First-principles data

| Compound | Symmetry | System | Theory | Remark | Result |
|---|---|---|---|---|---|
| hexagonal BN | - | Si-Si pair (Si_{B}–Si_{B}), at the measured lattice, charge +1, spin 1/2, about C1 symmetry, nucleus: N with 1 B at 1.43 Å and 2 Si at 1.65 to 1.71 Å, 1.71 Å from the atom with the most spin | PBEsol on HSE06 geometries | - | isotropic part of the nitrogen-14 hyperfine tensor 19.7 MHz; axial part b of the ¹⁴N hyperfine interaction (A∥ = a_iso + 2b) 3.79 MHz; ¹⁴N nuclear quadrupole coupling constant -1.72 MHz; integrated spin magnetization in the atom's Voronoi volume 0.076 electrons |
| wurtzite GaN | P63mc, no. 186 | Cd-Mg pair (Cd_{Ga}–Mg_{Ga}), charge 0, spin 1, about Cs symmetry, nucleus: N with 3 Ga at 1.95 to 1.96 Å and 1 Cd at 2.21 Å, 3.61 Å from the atom with the most spin | r2SCAN on HSE06 geometries | in a test radical the isotropic part was over 25% off the all-electron value | isotropic part of the nitrogen-14 hyperfine tensor 8.96 MHz; axial part b of the ¹⁴N hyperfine interaction (A∥ = a_iso + 2b) 6.54 MHz |
| wurtzite AlN | - | Hf-O pair (Hf_{Al}–O_{N}), charge -1, spin 1/2, about Cs symmetry, nucleus: N with 4 Al at 1.87 to 1.94 Å, 4.12 Å from the atom with the most spin, mean of 2 alike | PBEsol on HSE06 geometries | - | isotropic part of the nitrogen-14 hyperfine tensor 6.74 MHz; axial part b of the ¹⁴N hyperfine interaction (A∥ = a_iso + 2b) 0.82 MHz; ¹⁴N nuclear quadrupole coupling constant -0.23 MHz; integrated spin magnetization in the atom's Voronoi volume 0.018 electrons |